Computed values

| Crystal | Symmetry | Theory | Density-of-states mass of conduction electrons [m_0] | Conduction-band effective DOS at 300 K [cm^-3] | CB1–CB2 separation [eV] | Hole effective mass [m_0] | Density of states effective mass of holes [m_0] | N_v at 300 K [cm^-3] |
|---|---|---|---|---|---|---|---|---|
| ZnSiTeO6 | P-31c | r2SCAN | 0.37 | 5.6e+18 | 1.05 | 4.6 | 15 | 1.4e+21 |
| Ba2Mg2Sb2O | P63/mmc | r²SCAN+rVV10 | 0.88 | 2.1e+19 | 0.13 | 0.56 | 0.93 | 2.3e+19 |